Calculated properties

Si–O bond cleavage in Si(OH)F₂-OSiH₃ (a cluster model of SiO₂) by OH⁻ in aqueous solution (without additional explicit water molecules, etchant 1 mol L⁻¹, associative route) was studied in LC-ωPBE-D3(BJ)/SMD//B3LYP-D4 (remark: this method missed its lab check; with so few waters the separated reactants lie too high, so the etchant seems too reactive), where its free energy of the pre-reaction complex with respect to the isolated reactants at 25 °C equals -83.0 kJ mol⁻¹, its Gibbs free energy of the first transition state (Si-O bond formation and H transfer) relative to the separated reactants at 25 °C equals -8.4 kJ mol⁻¹, its ΔG(INT) vs. separated reactants (adduct, 25 °C) equals -111.0 kJ mol⁻¹, its Gibbs free energy of TS2 (Si–O bond cleavage) relative to the separated reactants at 25 °C equals -37.5 kJ mol⁻¹ and its Gibbs free energy of the product complex relative to the separated reactants at 25 °C equals -73.1 kJ mol⁻¹.
Si-Cl bond cleavage in Si(SiH₃)₃-Cl (cluster model of halogen-etched Si) by aqueous HF₂⁻ (explicit solvation by 4 further H2O, 1 mol dm⁻³ etchant, by an associative mechanism) was studied in r²SCAN-D4/SMD//B3LYP-D4 (remark: this method missed its lab check), where its free energy of the pre-reaction complex with respect to the isolated reactants at 25 °C equals 20.1 kJ mol⁻¹, its ΔG(INT) vs. separated reactants (adduct, 25 °C) equals -8.2 kJ mol⁻¹ and its Gibbs free energy of the product complex relative to the separated reactants at 25 °C equals -20.1 kJ mol⁻¹.
the aqueous cleavage of the Si-O bond of Si(OH)3-OPO(OH)2 (a cluster model of phosphosilicate glass) by F⁻ with NH4⁺ (3 further explicit waters, etchant at 1 mol/L, its parts already together, associative path) was studied in ωB97M-V/SMD//B3LYP-D4 (remark: this method missed its lab check), where its free energy of the pre-reaction complex with respect to the isolated reactants at 25 °C equals -28.1 kJ mol⁻¹, its G_rel of the 1st TS (forming Si–F bond, 25 °C, zero at separated reactants) equals 4.0 kJ mol⁻¹, its ΔG(INT) vs. separated reactants (adduct, 25 °C) equals -36.4 kJ mol⁻¹, its Gibbs free energy of TS2 (Si–O bond cleavage) relative to the separated reactants at 25 °C equals -26.2 kJ mol⁻¹ and its Gibbs free energy of the product complex relative to the separated reactants at 25 °C equals -44.3 kJ mol⁻¹.
the aqueous cleavage of the Si-Si bond of Si(OH)2-Si on an edge of a ten-atom cage cut from silicon and capped with H, as on a (100) face (a cluster model of silicon) by HF with H3O⁺ (3 further explicit waters, etchant at 1 mol/L, its parts already together, associative path) was studied in PBE0-D3(BJ)/SMD//B3LYP-D4 (remark: this method missed its lab check), where its free energy of the pre-reaction complex with respect to the isolated reactants at 25 °C equals 18.9 kJ mol⁻¹, its Gibbs free energy of the first transition state (Si-F bond formation and 2 H transfers) relative to the separated reactants at 25 °C equals 75.8 kJ mol⁻¹, its ΔG(INT) vs. separated reactants (adduct, 25 °C) equals 66.2 kJ mol⁻¹, its Gibbs energy at 25 °C of the second activated complex (Si–Si bond scission and 3 hydrogen transfers) taking the separated reactants as zero equals 87.5 kJ mol⁻¹ and its Gibbs free energy of the product complex relative to the separated reactants at 25 °C equals -62.5 kJ mol⁻¹.
the Si-Si bond-breaking attack of OH⁻(aq) on the SiF₃-Si(OH)₃ cluster model of silicon (explicit solvation by 3 further H2O, 1 mol dm⁻³ etchant, by an associative mechanism) was studied in r²SCAN-D4/SMD//B3LYP-D4 (remark: this method missed its lab check), where its free energy of the pre-reaction complex with respect to the isolated reactants at 25 °C equals -38.9 kJ mol⁻¹, its Gibbs free energy of the first transition state (Si-O bond formation and 2 H transfers) relative to the separated reactants at 25 °C equals -28.9 kJ mol⁻¹, its ΔG(INT) vs. separated reactants (adduct, 25 °C) equals -75.7 kJ mol⁻¹, its G(TS2) − G(separated reactants) for Si–Si cleavage with H transfer at 25 °C equals 19.8 kJ mol⁻¹ and its Gibbs free energy of the product complex relative to the separated reactants at 25 °C equals -209.3 kJ mol⁻¹.
the aqueous cleavage of the Si-Ge bond of Si(GeH3)3-GeH3 (a cluster model of SiGe) by HF with H3O⁺ (3 further explicit waters, etchant at 1 mol/L, its parts already together, direct path with no adduct) was studied in ωB97M-V/C-PCM//B3LYP-D4 (remark: this method missed its lab check), where its free energy of the pre-reaction complex with respect to the isolated reactants at 25 °C equals 60.5 kJ mol⁻¹, its ΔG(TS) vs. isolated reactants at 25 °C (Si–F formation, Si–Ge scission, 3 H transfers) equals 176.4 kJ mol⁻¹ and its Gibbs free energy of the product complex relative to the separated reactants at 25 °C equals -5.2 kJ mol⁻¹.
the aqueous cleavage of the Ge-Si bond of Ge(SiH3)(OH)F-SiH3 (a cluster model of SiGe) by HF2⁻ (3 further explicit waters, etchant at 1 mol/L, associative path) was studied in ωB97M-V/SMD//B3LYP-D4 (remark: this method missed its lab check), where its free energy of the pre-reaction complex with respect to the isolated reactants at 25 °C equals 17.9 kJ mol⁻¹, its free energy of intermediate 1 (adduct) at 25 °C with respect to the separated reactants equals 12.6 kJ mol⁻¹, its Gibbs free energy of TS2 (Ge–Si bond cleavage) relative to the separated reactants at 25 °C equals 134.1 kJ mol⁻¹, its ΔG of the second intermediate vs. separated reactants (bond broken, new group bound to the center, 25 °C) equals 127.1 kJ mol⁻¹, its Gibbs energy ΔG of transition state 3 (involving 2 hydrogen transfers) at 25 °C referenced to the reactants at infinite separation equals 143.4 kJ mol⁻¹ and its Gibbs free energy of the product complex relative to the separated reactants at 25 °C equals -35.7 kJ mol⁻¹.
Si-C bond breaking by acid hydrolysis (H₃O⁺, aqueous) in the Si(OH)₃-CH₃ cluster model of a low-dielectric-constant organosilicate (1 M etchant, +6 explicit H2O, dissociative route) was studied in ωB97M-V/SMD//B3LYP-D4 (remark: this method missed its lab check; probably too high, as the hydronium must stay beside the bond), where its free energy of the pre-reaction complex with respect to the isolated reactants at 25 °C equals 21.0 kJ mol⁻¹, its Gibbs energy of the first transition state relative to the separated reactants (Si-C breaks and H transfer, 25 °C) equals 172.5 kJ/mol, its Gibbs energy of the first intermediate relative to the separated reactants (with the bond broken and nothing in its place, 25 °C) equals 137.8 kJ/mol, its free energy of the hydrogen-transfer transition state TS2 with respect to the isolated reactants at 25 °C equals 139.7 kJ mol⁻¹, its ΔG(INT2) vs. separated reactants (bond broken, site left vacant, 25 °C) equals 127.2 kJ mol⁻¹ and its Gibbs free energy of the product complex relative to the separated reactants at 25 °C equals -63.5 kJ mol⁻¹.